DFT results

When Al substituting for Ni at the Σ11 (113)[1-10] symmetric tilt grain boundary in fluorite NiSi2 (substituting on the most compressed Ni site, one solute atom per 0.72 nm²) is calculated with r²SCAN (remark: not checked against measurements; the solute relaxes over 1 Å off that site), the bulk-to-segregation-site energy difference for the solute, substitutional in bulk NiSi2 as reference (negative = exothermic segregation) is 0.67 eV.

When Cl substituting for Ni at the metastable form of the coincidence interface of Si-terminated NiSi2(111) with O-terminated α-quartz SiO2(0001) (substituting on the most open Ni site, one solute atom per 0.88 nm², matched at 7:4 surface cells, rotated by 19.1°, SiO2 strained by 2.4% and 2.4%) is calculated with r²SCAN (remark: not checked against measurements; an idealized interface, with no sites tried inside the SiO2; the partner has distorted; the clean interface may be only metastable; it has split into two defects; the solute relaxes over 1 Å off that site), the bulk-to-segregation-site energy difference for the solute, substitutional in bulk NiSi2 as reference (negative = exothermic segregation) is -6.51 eV.

When Si substituting for Ni at the coincidence interface of Si-terminated NiSi2(111) with Ti-terminated TiN(111) (substituting on the most compressed Ni site, one antisite atom per 0.88 nm², matched at 7:12 surface cells, rotated by 10.9°, TiN strained by -2.8% and -2.8%) is calculated with r²SCAN (remark: not checked against measurements; an idealized interface, with no sites tried inside the TiN; the antisite atom relaxes over 1 Å off that site), the bulk-to-segregation-site energy difference for the solute, substitutional in bulk NiSi2 as reference (negative = exothermic segregation) is -0.22 eV.